GGA-PBE run on Ti2HfSi3O12 (space group P1) (remark: doubtful) finished: directional harmonic mean hole mass ⟨1/mh*⟩⁻¹ = 3.120 m_0
GGA-PBEsol run on B3Al2As5 (space group C2), (100) surface, 16.5 Å film finished: electron affinity (EA) = 3.71 eV
GGA-PBEsol run on MnP-type platinum silicide(010) surface, slab thickness = 9.1 Å finished: vacuum work function = 4.97 eV; vs measured: PtSi (Pnma): work function = 5.4 eV (approximate mid-value of reported values)
GGA-PBE run on Ga2CS(11-20) surface (space group R3m), slab thickness = 7.0 Å finished: average nearest-neighbor distance = 2.075 Å, film thickness measured between the outermost atomic centers = 5.721 Å, shortest interatomic distance d_min = 1.939 Å